## hexagonal FeRhNi6 [P-6m2]
r²SCAN results
a-axis length: 5.033 Å
cell parameter along the c axis: 4.087 Å

## tetragonal K2NaMnCl6 [I4/m], substitutional Ba on the K site, substitution level 1/6
r²SCAN results
a-axis length: 6.945 Å
cell parameter along the c axis: 10.63 Å
average distance from the dopant site to its 8 nearest neighbors: 3.316 Å
change in cell volume per atom: 0.977 %

## orthorhombic Ti3AuC [Cmcm]
r²SCAN results
a-axis length: 3.115 Å
b-axis length: 11.10 Å
cell parameter along the c axis: 8.425 Å

## tetragonal Ba2SrInO [P4/mmm]
r²SCAN results
a-axis length: 5.571 Å
cell parameter along the c axis: 5.106 Å